DFT results

PET-OMAD-S (machine-learned potential) run on rhombohedral KRbCdSnCl6 (space group R3, No. 146) (remark: doubtful: the cell and its end members may not have kept one structure) finished: E_mix (ref. Rb2CdSnCl6 and K2CdSnCl6, both R-3) = 0.985 meV per atom